Calculated properties

Q: What does r2SCAN give for As substituting for O (site 1 of 5) in In2PO5 in P-1 (1 in 20) (remark: doubtful: it includes the strain energy of another functional's geometry)?
A: The ΔE_sub is 6.7 eV.